Computed values

When a substitutional cobalt impurity at the hafnium site (Co(Hf)) in ZrHfO4 (P-1) (chemically ordered alloy, elemental reservoirs (Δμi = 0 for all species)) is calculated with r²SCAN with HSE06 band edges (remark: not checked against measurements), the formation energy (EF = Eg/2) is 8.55 eV and the q minimizing the formation energy E_f(q) at EF = Eg/2 above the VBM is -2 e.